Computed values

Q: What does r2SCAN+rVV10 give for amorphous germanium-selenium-sulfur (48 at.% Ge, 15 at.% Se and 37 at.% S) (remark: a learned potential made the glass; this method failed its lab check; its conductivities tend to be low)?
A: The κ_AF at 600 K is 0.237 W/(m K).

Task: estimate the HSE06 result for a gallium atom occupying a lanthanum site in a-LaAlO3 (remark: this method missed its lab check; a learned potential made the glass; only 3 of 6 sites gave a value).
Answer: standard deviation over sites of the vertical charge transition level above the VBM, charge +1 to 0 0.20 eV

Q: What does r²SCAN give for Pt on Si's site in amorphous Si2N2O (mean over sites, Fermi level at the valence band's top, against fcc Pt and Si) (remark: the same calculation in HSE06 failed its lab check in oxides; a learned potential made the glass)?
A: The E_f (q = +1) is 7.42 eV, the E_f (q = 0) is 7.50 eV, the E_f (q = -1) is 8.63 eV and the E_f (q = -2) is 10.63 eV.

Q: What does r2SCAN+rVV10 give for a-ITO (Sn:In = 58:42) (remark: a learned potential made the glass)?
A: The harmonic specific heat at 100 K is 0.159 J/(g K), the harmonic specific heat at 150 K is 0.234 J/(g K), the harmonic specific heat at 200 K is 0.292 J/(g K), the harmonic specific heat at 250 K is 0.335 J/(g K), the harmonic specific heat at 300 K is 0.367 J/(g K) and the harmonic specific heat at 400 K is 0.407 J/(g K).